Simulation summary

La4CoCd in F-43m, cubic, DFT-r2SCAN optimised crystal structure | GGA-PBEsol | ballistic conductance per unit area across the (001) plane 0.172 ×10¹⁵ S/m² | ballistic conductance per unit area across the (110) plane 0.171 ×10¹⁵ S/m² | ballistic conductance per unit area across the (111) plane 0.173 ×10¹⁵ S/m²
aqueous cleavage of the Si-Si bond of Si(OH)3-SiH2BH3⁻ (a cluster model of boron-doped silicon) by HF, plus 3 explicit H2O, etchant conc. 1 M, proceeding associatively | ωB97M-V/SMD//B3LYP-D4 (remark: this method missed its lab check) | ΔE_el(separated reactants → reactant complex) -44.2 kJ mol⁻¹ | relative electronic energy of TS1 (Si–F bond forming, separated reactants = 0) 19.7 kJ mol⁻¹ | electronic energy of the intermediate adduct with respect to the isolated reactants -9.9 kJ mol⁻¹ | electronic energy of the second transition state relative to the separated reactants (Si-Si breaks and 2 H transfers) 104.7 kJ/mol | ΔE_elec of the product complex vs. separated reactants -178.0 kJ mol⁻¹
amorphous In-Ga-Zn-O (In:Ga:Zn = 5:1:3), O atom (bonded to 3 In; 2.94 Å from the defect) at an O vacancy holding one H (charge -1; as H on metal; the missing O was bonded to 2 In, 1 Ga and 1 Zn; nearest metals In at 1.8 Å, In at 1.9 Å, In at 2.7 Å, In at 3.3 Å and Ga at 3.6 Å) | r²SCAN (remark: such values missed their lab check; a learned potential made the glass; it may ionize in a larger cell; metals trap two of the electrons, and in HSE06 such forms are almost never as stable as charge +1) | NQCC C_Q for ¹⁷O 5.50 MHz | electric field gradient asymmetry parameter 0.82
monoclinic gallium oxide, carbon dopant on an oxygen site neighboring the gallium self-interstitial, charge +3, Ga position with CN 4 and d(Ga–O) = 1.84–1.87 Å, plus O position with CN 3 and d(O–Ga) = 1.84–1.94 Å | r²SCAN (remark: such values missed their lab check) | initial-state O 1s core-level binding energy shift relative to the pristine crystal for an atom 1.8 Å from the defect center 2.48 eV | initial-state O 1s core-level binding energy shift relative to the pristine crystal for an atom 2.1 Å from the defect center 1.24 eV | initial-state O 1s core-level binding energy shift relative to the pristine crystal for an atom 2.4 Å from the defect center 0.72 eV | initial-state O 1s core-level binding energy shift relative to the pristine crystal for an atom 2.7 Å from the defect center 3.11 eV | initial-state O 1s core-level binding energy shift relative to the pristine crystal for an atom 3.0 Å from the defect center 1.53 eV | initial-state O 1s core-level binding energy shift relative to the pristine crystal for an atom 3.2 Å from the defect center 1.70 eV
H/m-HfO2(-111) (bare surface), θ = 0.76 nm⁻² | r2SCAN+rVV10 | min. d(H–O), adsorbate H to surface O 0.96 angstrom
bare Cu(100) versus amorphous Si3N4 with 4.3 NH2 and 4.3 NH per nm², initial uptake of MoF6 with no inhibitor, precursor at 10 Pa | transition-state theory on rev-vdW-DF2//r2SCAN+rVV10 (no better than guessing on published processes) (remark: this method missed its lab check on sticking probabilities; first steps on ideal surfaces, not a film's selectivity; one patch of a glass that a learned potential made; the limits are for a further step that takes 1 s or no time; the slab has a lower form; this approach missed its lab check on selectivity; uptake on Cu(100) may be too high) | lower bound on the base-10 logarithm of the uptake rate on Cu(100) relative to Si3N4 at 250 °C -10.1 | lower bound on the base-10 logarithm of the uptake rate on Cu(100) relative to Si3N4 at 400 °C -10.0 | lower bound on the base-10 logarithm of the uptake rate on Cu(100) relative to Si3N4 at 550 °C -9.9 | upper bound for the uptake rate on Cu(100) relative to that on Si3N4, as log10, at 250 °C -2.0 | upper bound for the uptake rate on Cu(100) relative to that on Si3N4, as log10, at 400 °C -1.1 | upper bound for the uptake rate on Cu(100) relative to that on Si3N4, as log10, at 550 °C -0.6
N_i in bcc Mo at the asymmetric Σ75 GB (3 -4 0)/(2 -11 10), 52.2°, site ranked 3 of 147 by stability with a machine-learned interatomic potential (1 = most stable), 0.67 solute atoms/nm² | LAK + Landauer transport (remark: the same calculation in r2SCAN missed its lab check on pure metals' clean boundaries) | increase in resistance-area product over the clean boundary 0.015 fΩ m² | ASR (area-specific resistance) 1.01 fΩ m² | average probability that an electron coming from the (3 -4 0) grain is reflected 53.9 % | average probability that an electron coming from the (2 -11 10) grain is reflected 53.2 % | Landauer conductance per unit area 0.5282 ×10¹⁵ S/m²
asymmetric 38.8° grain boundary (-8 -11 10)/(16 -5 -2) (Σ95) in fcc Cu | r²SCAN (remark: not checked against measurements; sensitive to the k-points) | grain boundary energy (γ_gb) 1.05 J/m2
hydroxylated α-quartz SiO2(0001) (9.7 geminal silanols/nm²), etch step (*O)SiF3 + HBr(g) → *OH + SiBrF3(g) (HBr breaking the last Si-O back bond; once the site has reacted with 1 HF), 1.44 nm² supercell | transition-state theory on HSE06-D3(BJ)//r2SCAN+rVV10 with a CCSD(T) cluster correction (remark: r2SCAN+rVV10 missed its lab check on barriers) | log10 reaction rate (s⁻¹ per free site, from gas, 1 Torr, 25 °C) -25.2 | log10 reaction rate (s⁻¹ per free site, from gas, 1 Torr, 250 °C) -13.5 | log10 reaction rate (s⁻¹ per free site, from gas, 1 Torr, 600 °C) -7.2 | log10 of the elementary-step rate constant in s⁻¹ from the adsorbed state at T = 25 °C -18.5 | log10 of the elementary-step rate constant in s⁻¹ from the adsorbed state at T = 250 °C -5.3
InGaZnO4 in P2/m, Li on Zn's site, Ga and Zn ordered in rows, charge -1, atom: O with 2 Ga at 1.87 Å, 1 Li at 2.02 Å and 1 Zn at 2.25 Å, 2.0 Å from the defect | r²SCAN | O Bader charge q (ground state) -1.32 e | defect-induced change in the Bader charge on oxygen -0.02 e
amorphous In-Ga-Zn-O (In:Ga:Zn = 1:3:2), O atom (bonded to 1 In, 1 Ga and 2 Zn; 3.06 Å from the defect) at interstitial H (charge +1; as a hydroxyl; nearest metals Zn at 2.4 Å, In at 2.5 Å, In at 2.8 Å, Ga at 2.9 Å and Zn at 2.9 Å) | r²SCAN (remark: not checked against measurements; a learned potential made the glass; without the cell's charged background, about 0.2 eV higher per unit of positive charge; with the core hole its sign may differ) | O 1s binding energy shift in the initial-state approximation, relative to the O mean in the pristine film 0.23 eV | defect-induced initial-state shift in the O 1s binding energy of the same atom 0.09 eV
SiCl2 adsorbed on Si-terminated ZrSi2(021) (axes c < a < b) | optB88-vdW//rev-vdW-DF2 (remark: the same calculation in rev-vdW-DF2 missed its lab check on binding energies) | harmonic Gibbs free energy of adsorption at 10 Pa and 200 °C -0.97 eV | harmonic Gibbs free energy of adsorption at 10 Pa and 300 °C -0.71 eV | harmonic Gibbs free energy of adsorption at 10 Pa and 400 °C -0.46 eV
gaseous TiCl3(O2CH), name: trichloro(formato)titanium | ωB97M-V without VV10//ωB97X-D3(BJ) | dipole moment 2.66 D
fluorinated wurtzite ZnO(10-10), with 11.9 F per nm², O atom (in ClMoO2; bonded to Mo) of reacted MoO2Cl2 (split into ClMoO2 (on F, O and Zn) and Cl (on Zn)), θ = 0.75 nm⁻² | r2SCAN ΔSCF on r2SCAN+rVV10 geometries (remark: not checked against measurements; the surface is metastable, as it has a lower form; other products may be lower; less sure, as electrons probably drifted into a level that the hole pulls down) | O 1s binding energy shift relative to O bonded to Mo in gas-phase MoO2Cl2 -0.49 eV | O 1s final-state shift (screening part only) vs. Mo-bonded O in MoO2Cl2(g) -1.40 eV
amorphous oxide of Ga and Zn in the atomic ratio 2:1, O atom (bonded to 2 Ga and 1 Zn; 3.88 Å from the defect) at interstitial H (charge +1; as a hydroxyl; nearest metals Ga at 2.4 Å, Ga at 2.5 Å, Zn at 2.8 Å, Zn at 2.9 Å and Zn at 3.3 Å) | r²SCAN (remark: not checked against measurements; a learned potential made the glass; includes a lasting rearrangement of the glass; without the cell's charged background, about 0.2 eV higher per unit of positive charge; with the core hole its sign may differ) | O 1s binding energy shift in the initial-state approximation, relative to the O mean in the pristine film 0.32 eV | defect-induced initial-state shift in the O 1s binding energy of the same atom 0.08 eV
bare Ru(0001) surface, reaction OctPO3H2 → C8H18O3P* + H* (by O-H scission; OctPO3H2 = octylphosphonic acid), 1.57 nm² surface unit cell | RPBE//r2SCAN+rVV10 (remark: r2SCAN+rVV10 missed its lab check on barriers; crowded by its periodic images) | E_a from the adsorbed state 0.55 eV | ΔE‡ relative to the separated reactants 0.98 eV